Computed values

cubic MgIrRhAl [F-43m, no. 216], (1 1 0) face, 8.5 Å thin film by HSE12s => calculated band gap 0.00 eV
hexagonal TaVB4 [P6/mmm, no. 191], (11-20) face, 4.6 Å thin film by HSE12s => calculated band gap 0.00 eV